DFT results

1. O-on-As defect near the interface of Al2O3 on an As-terminated In0.5Ga0.5As(001) substrate, d = 7.3 Å from interface 1 on the In0.5Ga0.5As side, upper In0.5Ga0.5As (001) face with As termination contacting Al2O3, 2×Ga + 2×In coordination: r²SCAN (remark: one site in one model; one charge is only metastable; the same calculation in HSE06 missed its lab check) trap energy E_T − E_V for the +1/0 transition, with respect to the In0.5Ga0.5As valence band 0.56 eV, trap energy E_T − E_V for the +1/-1 transition, with respect to the In0.5Ga0.5As valence band 0.38 eV, trap energy E_T − E_V for the 0/-1 transition, with respect to the In0.5Ga0.5As valence band 0.20 eV